When Ca2ThSi8O20 (I422) is calculated with r²SCAN, the average Bader volume of Ca is 12.1 Å³, the average Bader volume of Th is 17.0 Å³, the average Bader volume of Si is 2.8 Å³ and the average Bader volume of O is 17.4 Å³. When CaScCr2O8 (I-4m2) is calculated with r2SCAN+U, the average Bader volume of Ca is 10.7 Å³, the average Bader volume of Sc is 8.7 Å³, the average Bader volume of Cr is 7.2 Å³ and the average Bader volume of O is 14.3 Å³.